BaHBr2 (Pm)
functional: r2SCAN meta-GGA
directionally averaged hole effective mass (harmonic mean): 3.653 m_0
G_H: 7.34 GPa
isotropic Young's modulus in the Voigt–Reuss–Hill (VRH) scheme: 19.47 GPa
isotropic Poisson ratio (VRH): 0.327
isotropic aggregate V_P: 2.649 km/s
isotropic aggregate V_S: 1.344 km/s

CdSnWO6 (P4_2nm)
functional: r2SCAN+rVV10
directionally averaged hole effective mass (harmonic mean): 2.004 m_0

ordered SnS1.5Se0.5 (P-1), two-dimensional (2D) nanosheet, 2 layers thick
functional: HSE06+D3
remark: doubtful
directionally averaged hole effective mass (harmonic mean): 0.465 m_0

WSTe (Pm), two-dimensional (2D) nanosheet, 1 monolayer
functional: rVV10
directionally averaged hole effective mass (harmonic mean): 0.456 m_0

RbCdIrCl6 (P312)
functional: HSE06 hybrid DFT
remark: doubtful
directionally averaged hole effective mass (harmonic mean): 2.826 m_0

GeBiTe3 (P-31m), sheet, 1 layer
functional: r2SCAN+D3(BJ)-ATM
directionally averaged hole effective mass (harmonic mean): 0.672 m_0

BaPdO3 (C2/m)
functional: mBJ
remark: doubtful
directionally averaged hole effective mass (harmonic mean): 3.015 m_0

Mg2Zn3SSe4 (R3m)
functional: r2SCAN+SOC
directionally averaged hole effective mass (harmonic mean): 0.412 m_0

ordered Cd0.4Zn0.6Se0.1S0.3Te0.6 (Cm)
functional: r2SCAN meta-GGA
directionally averaged hole effective mass (harmonic mean): 0.293 m_0
enthalpy of mixing ΔH_mix from the R3m end members Cd2Zn3S2Te3 and Cd2Zn3Se2Te3: -5.450 meV per atom

RbAgH2Br4 (I222)
functional: DFT (PBEsol)
remark: doubtful
directionally averaged hole effective mass (harmonic mean): 1.703 m_0

Sc3AlTe6 (R-3)
functional: r2SCAN meta-GGA
directionally averaged hole effective mass (harmonic mean): 0.246 m_0
G_H: 26.03 GPa
isotropic Young's modulus in the Voigt–Reuss–Hill (VRH) scheme: 63.92 GPa
elastic stiffness coefficient c11: 74.09 GPa
elastic stiffness coefficient c12: 19.63 GPa
elastic stiffness coefficient c13: 22.04 GPa

BiSb3SeTe5 (Pm)
functional: r2SCAN+D3(BJ)
remark: doubtful: the gap is so narrow that the bands may be inverted
directionally averaged hole effective mass (harmonic mean): 0.104 m_0

ordered K0.5Na0.5Ta0.5Nb0.5O3 (Pmmm)
functional: r2SCAN meta-GGA
remark: doubtful
directionally averaged hole effective mass (harmonic mean): 1.530 m_0

Ga8S8Te3Se (Pmm2)
functional: r2SCAN meta-GGA
directionally averaged hole effective mass (harmonic mean): 1.923 m_0
enthalpy of mixing ΔH_mix from the I41md end members Ga2S2Te and Ga2S2Se: 1.892 meV per atom

Sr3Ca3HfO8 (C2/m)
functional: DFT-LDA
remark: doubtful
directionally averaged hole effective mass (harmonic mean): 1.164 m_0

Cd8O2SeS5 (Pm)
functional: r2SCAN meta-GGA
directionally averaged hole effective mass (harmonic mean): 0.395 m_0
enthalpy of mixing ΔH_mix from the Pmn21 end members Cd4OS3 and Cd4OSe3: 0.132 meV per atom